Q: What does HSE06 give for F6 Hf1 Zn1 (R3̄)?
A: The calculated band gap is 8.68 eV.

Q: What does HSEsol give for Ca2TaO3 (C2/m) (remark: doubtful: a missing or small moment may come from starting with too little spin, or none)?
A: The calculated band gap is 0.00 eV.